First-principles data

rev-vdW-DF2 predicts that the surface reaction AlHCl<sub>2</sub>* → AlHCl* + Cl* on the Al-terminated γ-TiAl(110) surface (remark: this method missed its lab check) has an activation barrier relative to the adsorbed reactant of 0.38 eV and a transition-state level on the energy profile, with the gas-phase reactant as zero of -1.58 eV.
a mean-field microkinetic model on r2SCAN+rVV10//rev-vdW-DF2 (worse than guessing on published processes) gives ABC-type thermal ALD of Mo on Mo(321) (A = Mo(CH2CHCH2)Cp(CO)2, B = O<sub>3</sub>, C = H<sub>2</sub>) (doses: 10 Pa for 2 s then 100 Pa for 10 s then 100 Pa for 10 s, with 5 s purges) (remark: this model missed its lab check; every site acts as a step edge in the model; the precursor already loosens a ligand as it lands; the model has no sink for the precursor's carbon, so any that stays limits growth; saturation is unsure, as dense layers rebuild the surface) an ALD window lower temperature limit, 50–400 °C scan of 350 °C.
DFT-r2SCAN gives an In atom (bonded to 6 O at 2.10 to 2.26 Å) in reduced-density amorphous InGaZnO<sub>4</sub> (ρ = 5.53 g cm⁻³) (defect-free quenched configuration #1) (remark: such values missed their lab check, which had only other elements; a learned potential made the glass) a ¹¹⁵In C_Q of 186 MHz and a η<sub>Q</sub> of 0.67.
rev-vdW-DF2 predicts that a single Mg-for-Al substitution in the surface plane of Al<sub>3</sub>Sc(111) with mixed Al/Sc termination (remark: this method missed its lab check on pure metals) has a ΔE<sub>sub</sub> (Mg from Mg(s), Al to Al(s)) of 0.39 eV and a seg. energy (ref. like site at depth 4.9 Å, negative favors this site) of -0.19 eV.
rev-vdW-DF2 gives a single Mo adatom on unpassivated W-terminated WC(0001) (remark: the same calculation in r2SCAN+rVV10 missed its lab check on barriers) an E<sub>d</sub> (hopping, easiest direction) of 0.467 eV.
RPBE//rev-vdW-DF2 gives the splitting of adsorbed CO into adsorbed carbon and oxygen atoms on the rhodium (111) surface already carrying 4.0 carbon atoms per square nanometer (surface cell area 1.01 nm²) (remark: the layer rearranges into a higher form than its reference, and a lower one may exist) an activation barrier relative to the adsorbed reactant of 3.60 eV, a reverse activation barrier from the separately adsorbed products of 1.60 eV, a transition-state level on the energy profile, with the gas-phase reactant as zero of 2.18 eV and a transition-state energy relative to that on the clean surface, both referenced to the gas phase of 0.72 eV.
optB88-vdW//rev-vdW-DF2 predicts that the (301) face of Pt<sub>2</sub>Si (diplatinum silicide) [I4/mmm, no. 139] (outer planes as cut: Pt/Pt/Si/Pt at depths of 0.0/0.6/1.0/1.3 Å, axes: 4.0 × 4.0 × 6.0 Å) (remark: not checked against measurements) has a specific surface energy (at mid-range chemical potentials) of 1.99 J/m^2.
DFT-PBEsol predicts that WRh3 [P63/mmc] (remark: not checked against measurements) has a dimensionless electron–phonon coupling λ<sub>el</sub>-ph of 0.372, a transport e-ph coupling strength in the a direction, λ<sub>tr</sub>,a of 0.359, a λ<sub>tr</sub>,c of 0.371 and an ω<sub>ln</sub> (log-averaged phonon frequency) of 21.6 meV.
DFT-HSE06 predicts that C on Ge's site next to interstitial H in diamond-cubic Ge [Fd-3m] (in its lowest form at each charge) has a lowest diagonal component of the elastic dipole tensor in its principal axes, for charge state -1 and a Fermi level at the valence band edge (positive if it swells the crystal) of -12.2 eV, a second-largest principal value of the elastic dipole tensor P<sub>ij</sub> at q = -1 with the Fermi level at the valence band edge (positive sign for expansion) of -12.2 eV and a largest principal value of the elastic dipole tensor in charge state -1 with the Fermi level at the VBM (positive for lattice expansion) of 3.1 eV.
PBE0-D3(BJ) on r2SCAN+rVV10 geometries predicts that the reaction Si-O + HF → Si-F + H-O of one molecule with one Si-O bond in low-density SiO<sub>2</sub> glass (mean value for 3 representative bonds) (remark: barely checked against measurements; the glass is a bond-switching model; probably about 0.2 eV too low, to judge by coupled cluster on molecules; at some sites the attacked bond doesn't fully break) has a reaction barrier measured from the free molecule and the empty glass of 1.07 eV and an energy barrier relative to the most stable pre-reaction complex at the bond of 1.29 eV.
ωB97M-V/SMD//B3LYP-D4 predicts that the aqueous cleavage of the Si-N bond of Si(NH2)(OH)2-N(SiH3)2 (a cluster model of silicon nitride) by OH⁻ (3 further explicit waters, etchant at 1 mol/L, associative path) (remark: this method missed its lab check) has a free energy of the pre-reaction complex with respect to the isolated reactants at 25 °C of -4.7 kJ mol⁻¹, a relative Gibbs energy of TS1 (Si-O bond forming and H transfer, 25 °C, separated reactants taken as zero) of 41.7 kJ mol⁻¹, a ΔG of the first intermediate (adduct) vs. separated reactants at 25 °C of 17.5 kJ mol⁻¹, a free energy of the hydrogen-transfer transition state TS2 with respect to the isolated reactants at 25 °C of 36.3 kJ mol⁻¹, a ΔG of the second intermediate vs. separated reactants (adduct, 25 °C) of 20.7 kJ mol⁻¹ and a Gibbs energy ΔG at 25 °C of the third intermediate (an adduct) referenced to infinitely separated reactants of -0.6 kJ mol⁻¹.
r2SCAN-D4//PBE0-D3(BJ) gives gaseous Co(guan)2 (guan: N,N'-diisopropyl-2-dimethylamidoguanidinato) (remark: a ground state's spin is unsure) an energy of the doublet relative to the quartet of 13.2 kJ/mol.
r2SCAN+rVV10 gives the removal of one surface atom as InBr3(g) on initially bare InP(110), after adsorbing 2.0 HBr per nm² (1.47 nm² cell) (remark: not checked against measurements; an upper bound) a ΔE<sub>removal</sub> at the most favorable site found, with any ligands drawn from the surface of 3.92 eV.
DD-PBE0 predicts that H interstitial in 2:1:2 (In:Ga:Zn) amorphous In-Ga-Zn oxide (mean over samples) (remark: a learned potential made the glass; not checked against measurements) has a depth of the (+1/-1) level below the conduction band edge with each charge state at its most stable site and only the hydride counted at -1 of -0.71 eV.
DFT-PBEsol predicts that anti-site disordering in ZrSi<sub>2</sub> (zirconium disilicide) [Cmcm, no. 63] (long-range atomic order 0.89, ordered limit 1, random limit 0) has a Fermi-level DOS per atom of 0.28 states/(eV atom) and a total energy per atom referenced to the perfect lattice of 0.131 eV/atom.
DFT-r2SCAN gives wurtzite Al<sub>0.83</sub>Sc<sub>0.17</sub>N containing 33.3 at.% gallium relative to total cations (no applied stress, one quasirandom Al<sub>24</sub>Ga<sub>16</sub>Sc<sub>8</sub>N<sub>48</sub> supercell, single-domain homogeneous reversal by way of the h-BN-type structure) (remark: the same calculation in r2SCAN+rVV10 missed its lab check; real films switch at far lower fields) an ideal coercive field from the steepest point of the switching energy profile, forward of 29.2 MV/cm and an E<sub>c</sub> (intrinsic, max. path slope, backward) of 28.7 MV/cm.